BaLaAu10 (Pmmm) was studied in DFT-PBEsol, where its density equals 14.58 g/cm³, its mean distance to the nearest neighbour equals 2.820 Å, its lattice constant a equals 4.728 Å, its lattice constant b equals 6.846 Å, its lattice constant c equals 7.905 Å and its mean distance from the Au site to its first shell of neighbours equals 3.020 Å. Within DFT-PBE, CdZnO2 (R-3m) is found to have a density of 7.361 g/cm³, a mean distance to the nearest neighbour of 2.239 Å, a lattice constant a of 3.207 Å, a lattice constant c of 15.94 Å and a shortest distance from Cd to another atom of 2.368 Å. HfVSiGe (Cm) was studied in DFT-PBEsol, where its density equals 8.904 g/cm³, its mean distance to the nearest neighbour equals 2.532 Å, its lattice constant a equals 4.529 Å, its lattice constant b equals 3.642 Å, its lattice constant c equals 7.466 Å and its β of the conventional cell equals 90.43 °. Mg3ZnO4 (Pm-3m) (+1.6% biaxial strain in the (001) plane) was studied in DFT-PBE, where its density equals 4.223 g/cm³, its mean distance to the nearest neighbour equals 2.110 Å, its shortest distance from O to its first shell of neighbours equals 2.110 Å, its longest distance from O to its first shell of neighbours equals 2.171 Å and its strain normal to the (001) plane equals -1.216 %. Within DFT (r2SCAN), Li2TiTeO6 (R3) is found to have a density of 4.818 g/cm³, a mean distance to the nearest neighbour of 1.919 Å, a lattice constant a of 5.045 Å, a lattice constant c of 13.38 Å and a mean distance from the Ti site to its 6 nearest neighbours of 1.966 Å. CdGe2ZnSe4 (P4mm) (at 3 GPa) was studied in rev-vdW-DF2, where its density equals 5.992 g/cm³, its mean distance to the nearest neighbour equals 2.632 Å and its mean distance from the Se site to its 4 nearest neighbours equals 2.668 Å. Al2PSb (P3m1) was studied in DFT-PBEsol, where its density equals 3.495 g/cm³, its mean distance to the nearest neighbour equals 2.459 Å, its lattice constant a equals 4.103 Å, its lattice constant c equals 20.21 Å and its mean distance from the Sb site to its 4 nearest neighbours equals 2.601 Å. Within DFT (LDA), BeAl (R-3m) is found to have a density of 2.396 g/cm³, a mean distance to the nearest neighbour of 2.481 Å, a lattice constant a of 2.747 Å, a lattice constant c of 11.45 Å and a shortest distance from Al to another atom of 2.481 Å. Ba2SbVO6 (P4/mmm) (spins alternating (100) planes) was studied in DFT-PBE, where its density equals 6.470 g/cm³ and its mean distance to the nearest neighbour equals 2.189 Å. Within DFT-PBEsol, InAgO (P4/mmm) is found to have a density of 7.776 g/cm³, a mean distance to the nearest neighbour of 2.270 Å, a lattice constant a of 3.402 Å, a lattice constant c of 4.403 Å and a mean distance from the Ag site to its 4 nearest neighbours of 2.406 Å. CoSbS (cobalt antimony sulfide) (P213) (-0.8% biaxial strain in the (001) plane) was studied in DFT-PBEsol, where its density equals 7.512 g/cm³, its mean distance to the nearest neighbour equals 2.338 Å, its shortest distance from S to its first shell of neighbours equals 2.267 Å, its longest distance from S to its first shell of neighbours equals 2.518 Å and its strain normal to the (001) plane equals 0.326 %. Experiment gives CoSbS (ullmannite type, P213) a density of 7.08 g/cm³ (298 K, high-pressure modification, X-ray density). Within PBE+D3(BJ), CoZnAsCl (Cm) (remark: not the ground state) is found to have a density of 4.602 g/cm³, a mean distance to the nearest neighbour of 2.348 Å, a lattice constant a of 6.596 Å, a lattice constant b of 4.063 Å, a lattice constant c of 6.319 Å and a β of the conventional cell of 90.38 °.